amorphous InGaZnO4 of low density (5.53 g/cm³), O atom (bonded to 2 In and 2 Zn; 3.62 Å from the defect) at interstitial H (charge -1; as a hydroxyl; nearest metals Zn at 2.4 Å, Zn at 2.6 Å, In at 2.8 Å, Zn at 3.2 Å and In at 3.3 Å) by HSE06 on r²SCAN geometries (remark: such values missed their lab check; a learned potential made the glass; metals trap two of the electrons, and in HSE06 such forms are almost never as stable as charge +1) -> electric quadrupole coupling constant C_Q of the O-17 nucleus 0.95 MHz
amorphous indium gallium oxide with an atomic In:Ga ratio of 2:1, O atom (bonded to 2 In and 1 Ga; 2.73 Å from the defect) at an O vacancy holding one H (charge +1; as H on metal; the missing O was bonded to 1 In and 2 Ga; nearest metals Ga at 2.1 Å, Ga at 2.5 Å, In at 3.1 Å, Ga at 3.2 Å and Ga at 3.6 Å) by DFT (r2SCAN) (remark: such values missed their lab check; a learned potential made the glass) -> electric quadrupole coupling constant C_Q of the O-17 nucleus 5.04 MHz, EFG tensor asymmetry 0.53